Calculated properties

compound & symmetry & method & C$_{11}$ [GPa] & C$_{12}$ [GPa] & C$_{13}$ [GPa] & C$_{33}$ [GPa] & C$_{44}$ [GPa] \\
\hline
TaCu$_{2}$ & No. 191 & r2SCAN & 342 & 120 & 102 & 401 & 55.2 \\